Task: estimate the hybrid DFT (HSE06) result for TiNbMoZn (No. 99) (under uniaxial strain of -1% in the [001] direction).
Answer: near-Fermi-level density of states (DOS, window half-width ≈ 0.2 eV) 0.635 states/eV per atom, avg. Fermi velocity vF 3.538 10⁵ m/s, E_strain 0.731 meV atom⁻¹ and uniaxial stress (tension positive) -1.654 GPa

Task: estimate the PET-MAD-S 1.6 (machine-learned potential) result for Ca3SiO (No. 74) (biaxial ε∥ = +1%, (001) plane).
Answer: wavenumber of the lowest-lying optical phonon at the Brillouin zone centre (negative if imaginary) -32.34 1/cm

Task: estimate the DFT (r2SCAN) result for CuAgAl2Se4 (No. 82).
Answer: mass per unit volume 4.875 g/cm³, nearest-neighbor distance averaged over all atoms 2.433 Å, cell length a 5.774 Å, c-axis lattice parameter 11.06 Å, average distance from Ag to its 4 nearest neighbors 2.625 Å and average distance from Cu to its 4 nearest neighbors 2.448 Å

Task: estimate the DFT (r2SCAN) result for Ti2TaWN4 (No. 139).
Answer: near-Fermi-level density of states (DOS, window half-width ≈ 0.2 eV) 0.461 states/eV per atom

Task: estimate the DFT (PBEsol) result for SrAgPO4 (No. 63).
Answer: speed of sound (shear waves, polycrystal) 2.294 km/s and Debye temperature (elastic) 320.6 K

Task: estimate the DFT (r2SCAN) result for Pd2Al (Cmc21) (on the lattice of Au2Al).
Answer: calculated band gap Eg 0.00 eV

Task: estimate the hybrid DFT (HSE06) result for CdSn3Te4 (P4/mmm).
Answer: bulk modulus B 45 GPa

Q: What does DFT (r2SCAN) give for GaAl3As3Sb (No. 8)?
A: The cell length a is 13.59 Å, the lattice parameter b is 4.098 Å, the c-axis lattice parameter is 7.100 Å, the mass per unit volume is 4.241 g/cm³, the nearest-neighbor distance averaged over all atoms is 2.478 Å and the lattice angle β of the conventional cell is 100.1 deg.